DFT results

Crystal; Space group; Case; Method; Remark; Result; experimental value
trigonal ordered Ge0.25Si0.75; P3m1; under biaxial strain of +1.6% in the (0001) plane; Tersoff (force field); -; V/N 21 Å³ per atom; -
Pt2CuAl; P3m1; on the lattice of Ag2CuAl; PW91; -; "D(E) averaged from about 0.2 eV below to about 0.2 eV above EF 0.406 states/eV per atom; Fermi velocity averaged over the Fermi surface 5.777 10⁵ m/s"; -
tetragonal ordered BeSe0.5S0.5; P-4m2; (3+3) SL; GGA-PBEsol; -; V/N 16 Å³ per atom; -
tetragonal RuRhAl2; P4/mmm; -; GGA-PBE; -; ΔHf -0.9 eV atom⁻¹; -
zinc-blende GaP; F-43m; +1.6% biaxial strain in the (001) plane; GGA-PBE; -; "hole conductivity effective mass (directional harmonic mean) 0.202 mₑ; elastic strain energy 4.476 meV atom⁻¹; average in-plane stress (σxx + σyy)/2 (tensile > 0) 2.010 GPa"; unstrained GaP (sphalerite, F-43m): hole mass = 0.67 m_e
tetragonal Pb2SnS2Se; I4/mmm; under biaxial strain of +1.5% in the (001) plane; SCAN; doubtful: so small a gap may close between the k-points; calculated band gap Eg 0.1 eV; -
α-titanium; -; -; PET-OMAD-S (machine-learned potential); without LO-TO splitting; highest-frequency Γ mode without LO–TO splitting 228 1/cm; -
trigonal TaNbC; P3m1; -; MACE-MPA-0 (machine-learned potential); -; bulk modulus 259 GPa; -